[rev-vdW-DF2//r2SCAN+rVV10] SiI4 adsorbed at the bare (0001) face of α-Al2O3, coverage 0.73 per nm², reacted: split into SiI3 (on Al and O) and I (on Al), 1 I-Si bond opened (remark: not checked against measurements; other products may be lower): adsorption energy of the reacted state relative to the gas-phase molecule (negative if exothermic) = -2.89 eV
[HSE06-D3//r2SCAN+rVV10] H2S adsorbed on bare β-Ga2O3(010), coverage 0.73 per nm², reacted: split into SH (on Ga) and H (on O), 1 S-H bond opened (remark: not checked against measurements; the surface is metastable, as it has a lower form; other products may be lower): adsorption energy of the reacted state relative to the gas-phase molecule (negative if exothermic) = -2.82 eV
[RPBE-D3//r2SCAN+rVV10] CF2 adsorbed on bare monoclinic HfO2(-111), coverage 0.76 per nm², reacted: split into CF (on Hf and O) and F (on Hf), 1 C-F bond opened (remark: not checked against measurements; other products may be lower): adsorption energy of the reacted state relative to the gas-phase molecule (negative if exothermic) = -2.87 eV
[r2SCAN+rVV10] trisilylamine adsorbed on Si0.5Ge0.5(100)-(2×1), with one Cl on each dimer atom, coverage 0.82 per nm², reacted: split into Si3NH8Cl (with Cl from the surface, unbound) and H (on Ge), 1 Si-H bond opened (remark: not checked against measurements; one random arrangement of the alloy; other products may be lower): adsorption energy of the reacted state relative to the gas-phase molecule (negative if exothermic) = -0.83 eV